Formula, Theory, Remark, "Minimum activation energy over directions, referenced to bulk diffusion [eV]", "Activation energy in the easiest direction minus the bulk value, plus the segregation energy [eV]"
Ge diffusion along the (10-12)[1-210] symmetric tilt grain boundary in hcp Ru, RPBE, the same calculation in r2SCAN missed its lab check; may depend on the cell's width, -1.00, -1.75